tetragonal TiSn2O6 [P4_2/mnm, No. 136] by r2SCAN+U => net magnetic moment μ 0.00 μB/atom
hexagonal BaTiO3 [P63/mmc] by r2SCAN+rVV10 => net magnetic moment μ 0.00 μB/atom